First-principles data

With SevenNet-l3i5 (machine-learned potential), we obtain for C1 Hf5 N4 in C2/m a heat of formation of -1.67 eV atom⁻¹. With r²SCAN, we obtain for the (100) surface of La3AuAg3 in Imm2 (9.3 Å film) a workfunction of 3.10 eV. Calculations on the Sr_{La} defect (next to 3 As, 2 Bi and 1 Sb) in As2 Bi1 La4 Sb1 in P2/m (sublattice concentration 1/16) with r²SCAN yield a lattice parameter a of 7.822 Å, a lattice constant b of 4.508 Å, a unit-cell parameter c of 7.913 Å, an avg. dopant–NN distance (6 neighbors) of 3.268 Å and a volumetric strain based on volume per atom of 0.364 %. With GGA-PBEsol, we obtain for the (100) face of Ni8 Ti1 in I4/mmm (slab thickness = 14.9 Å) an average DOS within approximately ±0.2 eV of the Fermi level of 1.392 states/eV per atom, a spin polarisation of the electronic states near the Fermi level of -54.24 % and a maximum local spin moment of 0.648 Bohr magnetons.